Simulation summary

Q: What does LDA give for tetragonal LiMnPt2Sn2 (#115)?
A: The theoretical VBM–CBM gap is 0.00 eV.

Q: What does r2SCAN give for rhombohedral F6InZn(11-20) surface (#148) (10.5 Å film)?
A: The theoretical VBM–CBM gap is 0.00 eV.

Task: estimate the WC result for monoclinic ordered RuAl0.5Ga1.5 (#5) (remark: doubtful: the gap is so narrow that the bands may be crossed or inverted).
Answer: theoretical VBM–CBM gap 0.10 eV

Q: What does HSE06 give for a thin film exposing the (001) face of Nb2Ta (about 10 Å thick, with Ni for the outermost Nb)?
A: The theoretical VBM–CBM gap is 0.00 eV.

Task: estimate the r2SCAN+D3(BJ)-ATM+SOC result for tetragonal HfNbPd(100) surface (#129) (8.5 Å film).
Answer: theoretical VBM–CBM gap 0.00 eV

Q: What does HSE06 give for monoclinic ordered PbS0.25Se0.25Te0.5 (#12)?
A: The theoretical VBM–CBM gap is 1.02 eV.

Task: estimate the HSE06 result for tetragonal Fe4Si2Zr(001) surface (#136) (3.7 Å film).
Answer: theoretical VBM–CBM gap 0.00 eV

Q: What does HSE06 give for the (010) surface of Sc2Pt4AlGe (Amm2) (8.8 Å film)?
A: The theoretical VBM–CBM gap is 0.00 eV.